As$_3$BBiIn$_3$ [Amm2, orthorhombic]
functional: PBEsol
DOS near E$_F$ (about ±0.2 eV): 0.316 states/eV per atom